DFT results

Formula & Symmetry & System & Functional & Result \\
\hline
La3InS6 & P21212 & at 300 K & DFT-r2SCAN & a-axis lattice thermal conductivity 1.3 W/m·K; lattice thermal conductivity along [010] 1.1 W/m·K; lattice thermal conductivity along the c axis 2.3 W/m·K \\
NpOCl4 & I4/m & at 300 K & r2SCAN+rVV10 & a-axis lattice thermal conductivity 0.65 W/m·K; lattice thermal conductivity along [010] 0.65 W/m·K; lattice thermal conductivity along the c axis 5.0 W/m·K \\
Sb3O4F & P21/c & at 600 K & DFT-r2SCAN & κL 0.88 W/m·K; isotopically pure lattice thermal conductivity 0.88 W/m·K; lattice thermal conductivity at a grain size of 100 nm 0.82 W/m·K; lattice component of thermal diffusivity 0.39 mm²/s; isochoric volumetric heat capacity 2.25 MJ/(m³ K); Cv-weighted anharmonic phonon linewidth as % of frequency 7.3 \\
gallium tin sulfide Ga4SnS7 & Pc & at 300 K & DFT-r2SCAN & a-axis lattice thermal conductivity 1.2 W/m·K; lattice thermal conductivity along [010] 0.97 W/m·K; lattice thermal conductivity along the c axis 1.1 W/m·K \\
copper zirconium telluride Cu4ZrTe4 & I-42m & at 600 K & r2SCAN+rVV10 & a-axis lattice thermal conductivity 1.8 W/m·K; lattice thermal conductivity along [010] 1.8 W/m·K; lattice thermal conductivity along the c axis 1.4 W/m·K \\
barium manganese sulfide BaMnS2 & Cmcm & at 300 K & r2SCAN+rVV10 & a-axis lattice thermal conductivity 2.1 W/m·K; lattice thermal conductivity along [010] 1.4 W/m·K; lattice thermal conductivity along the c axis 1.2 W/m·K \\
Nb2FeNiSn2 & I-42d & at 300 K & DFT-r2SCAN & a-axis lattice thermal conductivity 17 W/m·K; lattice thermal conductivity along [010] 17 W/m·K; lattice thermal conductivity along the c axis 16 W/m·K \\
lithium copper oxide Li2CuO2 & Immm & at 600 K & DFT-r2SCAN & κL 11 W/m·K; isotopically pure lattice thermal conductivity 11 W/m·K; lattice thermal conductivity at a grain size of 100 nm 8.0 W/m·K; lattice component of thermal diffusivity 2.8 mm²/s; isochoric volumetric heat capacity 3.94 MJ/(m³ K); Cv-weighted anharmonic phonon linewidth as % of frequency 3.6 \\